Simulation summary

Within HSE06, an O atom (bonded to 1 H at 1.00 Å and 2 In at 2.13 to 2.23 Å; bonded to the added H; 2.2 Å into the amorphous In3GaZn2O8 from the interface) at C on O's site with added H (charge +5; 0.7 Å into the amorphous In3GaZn2O8 from the interface) in a stack of non-crystalline Al2O3 layer over a non-crystalline In3GaZn2O8 underlayer (remark: one small model of the interface; includes a wider rearrangement of the stack; an unsure alignment; atoms move off their sites) is found to have a ground-state IAO charge of O of -0.78 e.

An O atom (bonded to 1 C at 1.42 Å and 1 Si at 1.61 Å with an angle of 121°; bonded to the added C; 3.9 Å into the amorphous SiO2 from the interface) at an O dangling bond (backed by one Si) with added CH3 (charge 0; 4.8 Å into the amorphous SiO2 from the interface) in a stack of (001)Si/SiO2 structure was studied in HSE06 (remark: one small model of the interface), where its ground-state IAO charge of O equals -0.68 e.